crystal & space group & case & theory & result \\
\hline
diamond (carbon) & - & S-O pair (SC–OC) & HSE06 & μ$_{spin}$(q = +2) 0 μB; μ$_{spin}$(q = +1) 1 μB \\
zinc-blende GaAs & F-43m & O on As's site next to Sn on Ga's site & HSE06 & μ$_{spin}$(q = +2) 0 μB; μ$_{spin}$(q = 0) 0 μB \\